Calculated properties

compound & space group & theory & result \\
\hline
intermetallic ScMnCu$_{4}$In$_{2}$ & P4/mmm & r2SCAN & interband ε2 (3 eV) 13; interband ε2 (5 eV) 7.8 \\
intermetallic Sr$_{2}$Au$_{2}$Al & C2/c & r2SCAN & interband ε2 (0.5 eV) 93; interband ε2 (0.75 eV) 49; interband ε2 (1 eV) 34; interband ε2 (1.25 eV) 24; interband ε2 (1.5 eV) 19; interband ε2 (2 eV) 11 \\
intermetallic CrMnFe$_{2}$ & Immm & r2SCAN & interband ε2 (3 eV) 22; interband ε2 (5 eV) 7.7 \\
intermetallic YbCuAl & P$\bar{6}$2m & r2SCAN & interband ε2 (3 eV) 11; interband ε2 (5 eV) 4.8 \\
intermetallic VCo$_{2}$Cu & Fm$\bar{3}$m & r2SCAN & interband ε2 (3 eV) 18; interband ε2 (5 eV) 7.2 \\
strontium platinum gold nitride Sr$_{2}$PtAuN & P4/mmm & r2SCAN & interband ε2 (0.5 eV) 28; interband ε2 (0.75 eV) 20; interband ε2 (1 eV) 11; interband ε2 (1.25 eV) 8.5; interband ε2 (1.5 eV) 5.8; interband ε2 (2 eV) 3.9 \\
intermetallic TiTa$_{3}$W$_{4}$ & Immm & r2SCAN & interband ε2 (3 eV) 19; interband ε2 (5 eV) 19 \\
LaMgGeH & P4/nmm & r2SCAN & interband ε2 (0.5 eV) 2.6; interband ε2 (0.75 eV) 7.6; interband ε2 (1 eV) 15; interband ε2 (1.25 eV) 20; interband ε2 (1.5 eV) 18; interband ε2 (2 eV) 23 \\
ScMg2Au2 & Pmmn & r2SCAN & interband ε2 (0.5 eV) 80; interband ε2 (0.75 eV) 48; interband ε2 (1 eV) 32; interband ε2 (1.25 eV) 24; interband ε2 (1.5 eV) 19; interband ε2 (2 eV) 14 \\
perovskite-type BErRh$_{3}$ & - & r2SCAN & interband ε2 (0.5 eV) 18; interband ε2 (0.75 eV) 13; interband ε2 (1 eV) 13; interband ε2 (1.25 eV) 16; interband ε2 (1.5 eV) 15; interband ε2 (2 eV) 27 \\
calcium palladium silicide Ca$_{2}$PdSi & R3m & r²SCAN+rVV10 & interband ε2 (0.5 eV) 34; interband ε2 (0.75 eV) 50; interband ε2 (1 eV) 27; interband ε2 (1.25 eV) 13; interband ε2 (1.5 eV) 7.7; interband ε2 (2 eV) 4.9 \\
HfPdPtAl & F-43m & r2SCAN & interband ε2 (3 eV) 6.8; interband ε2 (5 eV) 11 \\